With a collision-limit estimate on ωB97M-V//PBE0-D3(BJ), we obtain for the gas-phase reaction Si3H8 → SiH(SiH3)2 + H (remark: not checked against measurements) a maximum possible log10 k∞ at 200 °C, k∞ in s⁻¹ of -23.0, a maximum possible log10 k∞ at 300 °C, k∞ in s⁻¹ of -16.0 and a maximum possible log10 k∞ at 400 °C, k∞ in s⁻¹ of -11.1. With r2SCAN-D4//ωB97X-D3(BJ), we obtain for the gas-phase abstraction Al(CH3CH(CH3)O)(CH3)2 + CH3 → Al(CH3C(CH3)O)(CH3)2 + CH4 (remark: the same calculation in ωB97M-V missed its lab check on activation energies) an activation enthalpy at 298 K relative to the separated reactants on the doublet surface of 12.6 kJ mol⁻¹. Calculations on the gas-phase reaction BiH2(OEt) → BiH2(OH) + C2H4 with PBE0-D3(BJ) (remark: not checked against measurements) yield an enthalpy of activation, ΔH‡, at T = 298 K for one step of 234.5 kJ mol⁻¹ and a one-step activation entropy at 298 K and 1 bar of 8 J/(mol K). Calculations on a slab model of the orthorhombic Pca21 Hf0.5Zr0.5O2 (011) surface (free-standing, 8 cation layers) (spontaneous polarization along c, Hf/Zr/Hf/Zr plane sequence, top and bottom surfaces each with 1 HF added per 37 Å²) with r2SCAN+rVV10 (remark: not checked against measurements; it may have no barrier to the lower form; only metastable) yield a mean Bader charge of the cations in cation layer 1 from the face the polarization points toward of 2.64 e, a mean Bader charge of the cations in cation layer 2 from the face the polarization points toward of 2.67 e, a mean Bader charge of the cations in cation layer 3 from the face the polarization points toward of 2.66 e, a mean Bader charge of the cations in cation layer 4 from the face the polarization points toward of 2.67 e, a mean Bader charge of the cations in cation layer 5 from the face the polarization points toward of 2.67 e and a mean Bader charge of the cations in cation layer 6 from the face the polarization points toward of 2.67 e.